When sphalerite-type ZnO with Na and In occupying 25% and 25% of the cation sublattice, respectively (0 GPa, Zn24Na12In12O48 quasirandom supercell, single configuration) is calculated with HSE06 on r2SCAN+rVV10 geometries (remark: not checked against measurements; a structure has almost no gap, so the k-mesh may be too coarse), the energy relative to the wurtzite phase is 40.3 meV per formula unit.
When B1-phase ZnO with Li occupying 16.7% and Y occupying 16.7% of cation sites (0 GPa, Zn32Li8Y8O48 quasirandom supercell, single configuration) is calculated with DFT-PBEsol (remark: the same calculation in r2SCAN+rVV10 missed its lab check), the energy relative to the wurtzite phase is 46.9 meV per formula unit.
When rock salt GaN with Be on 16.7% of the cation sites and Si on 16.7% of the cation sites (stress-free, one quasi-random Ga32Be8Si8N48 cell) is calculated with DFT (r2SCAN) (remark: the same calculation in r2SCAN+rVV10 missed its lab check), the energy relative to the wurtzite phase is 918.1 meV per formula unit.
When B1-phase ZnO with Li occupying 4.17% and Y occupying 4.17% of cation sites (0 GPa, Zn44Li2Y2O48 quasirandom supercell, single configuration) is calculated with DFT (r2SCAN) (remark: the same calculation in r2SCAN+rVV10 missed its lab check), the energy relative to the wurtzite phase is 163.3 meV per formula unit.